crystal; symmetry; system; theory; result
Ag2TlBiI4Br2; P1; using the Na2TlBiI4Br2 cell parameters; r²SCAN; "average nearest-neighbor distance 2.881 Å; mean bond length between the Ag site and its 6 nearest neighbours 3.190 Å"
MgCd3S2Se2; R3m; on the lattice of MgPb3S2Se2; r²SCAN; "average nearest-neighbor distance 2.602 Å; mean bond length between the Cd site and its 6 nearest neighbours 3.019 Å"
W3SiGe5; C2; +5.4% shear strain between [001] and [010]; r²SCAN; "average nearest-neighbor distance 2.593 Å; shortest Ge–neighbor distance in the first coordination shell 2.587 Å; longest Ge–X distance (X = first-shell neighbor) 2.807 Å"
Rb2AgAsF6; Fm-3m; using the Rb2NaAsF6 cell parameters; r²SCAN; "average nearest-neighbor distance 2.252 Å; mean bond length between the Ag site and its 6 nearest neighbours 2.297 Å"
HfCoNiSi3; R3m; +1% biaxial strain in the (0001) plane, other dimensions held; r²SCAN; "average nearest-neighbor distance 2.360 Å; shortest Co–neighbor distance in the first coordination shell 2.346 Å; longest Co–X distance (X = first-shell neighbor) 2.559 Å"
galena (lead(II) sulfide); -; +3% shear, axes [110] and [001]; r2SCAN+rVV10; "average nearest-neighbor distance 2.971 Å; shortest Pb–neighbor distance in the first coordination shell 2.971 Å; longest Pb–X distance (X = first-shell neighbor) 2.971 Å"
Zn2SnGeP4; I-4; +2.4% shear, axes [100] and [001]; r²SCAN; "average nearest-neighbor distance 2.368 Å; shortest P–neighbor distance in the first coordination shell 2.335 Å; longest P–X distance (X = first-shell neighbor) 2.517 Å"
Sr2OPo; P4/nmm; +1.5% shear, axes [001] and [110]; r²SCAN; "average nearest-neighbor distance 2.671 Å; shortest Po–neighbor distance in the first coordination shell 3.422 Å; longest Po–X distance (X = first-shell neighbor) 4.088 Å"
ZnCd2Al3Bi3Se3; Cm; on the lattice of ZnCd2Al3Bi3Te3; r²SCAN; "average nearest-neighbor distance 2.637 Å; mean bond length between the Se site and its 4 nearest neighbours 2.710 Å"
TaPt2; Cmcm; +1.5% uniaxial strain along [100], other dimensions held; GGA-PBEsol; "average nearest-neighbor distance 2.713 Å; shortest Pt–neighbor distance in the first coordination shell 2.713 Å; longest Pt–X distance (X = first-shell neighbor) 3.128 Å"
Pt7Ni; Fm-3m; (001)-plane biaxial strain: +2%, cell clamped out of plane; r²SCAN; "average nearest-neighbor distance 2.787 Å; shortest Ni–neighbor distance in the first coordination shell 2.787 Å; longest Ni–X distance (X = first-shell neighbor) 2.814 Å"
4H-SiC; P63mc; +1% biaxial strain in the (10-10) plane, other dimensions held; r²SCAN; "average nearest-neighbor distance 1.891 Å; shortest C–neighbor distance in the first coordination shell 1.890 Å; longest C–X distance (X = first-shell neighbor) 1.911 Å"
In3AlN2As2; Cm; using the Ga3AlN2As2 cell parameters; GGA-PBEsol; "average nearest-neighbor distance 2.159 Å; mean first-shell distance at the In site 2.263 Å"
Sc2N; P-3m1; on the lattice of Sc2O; r²SCAN; "average nearest-neighbor distance 2.213 Å; mean bond length between the N site and its 6 nearest neighbours 2.213 Å"
CuAl4InO8; R3m; using the CuAl4GaO8 cell parameters; HSE; "average nearest-neighbor distance 1.849 Å; mean bond length between the In site and its 6 nearest neighbours 2.078 Å"
TiZrSn2As2; P4mm; on the lattice of TiZrSn2Sb2; r²SCAN; "average nearest-neighbor distance 2.808 Å; mean bond length between the As site and its 5 nearest neighbours 2.900 Å"